DFT results

At the PBE+D3(BJ) level, WMoS2Se2 [Pm] shows a formation enthalpy of -0.8 eV atom⁻¹.
According to PBEsol+D3(BJ), Li2AgSn [F-43m] has a formation enthalpy of -0.5 eV atom⁻¹.